Calculated properties

The point defect Co_Ru in marcasite-type RuAs2 (space group Pnnm) (1 in 8) was studied in GGA-PBE (remark: doubtful: it includes the strain energy of another functional's geometry), where its substitution energy equals 0.6 eV.
Within GGA-PBE, Al4AsP2Sb (space group Cm) is found to have a modulus of rigidity (Hill average) of 39.54 GPa, a Young's modulus (Voigt–Reuss–Hill average) of 99.44 GPa, a highest Γ-point phonon frequency of the simulation cell of 414.7 cm⁻¹ and an enthalpy of mixing ΔH_mix from the Cm end members Al4As3Sb and Al4P3Sb of -1.391 meV per atom.
Pb4SnSeTeS3 (space group Imm2) was studied in GGA-PBE (remark: doubtful: the gap is so narrow that the bands may be inverted), where its effective mass of electrons equals 0.15 m_0.
Within GGA-PBE, a (110)-oriented surface of Ti2Cd (space group I4/mmm) (8.1 Å film) is found to have an average nearest-neighbour interatomic distance of 2.801 Å, a film thickness (nucleus to nucleus) of 6.371 Å and a minimum nearest-neighbour distance of 2.736 Å.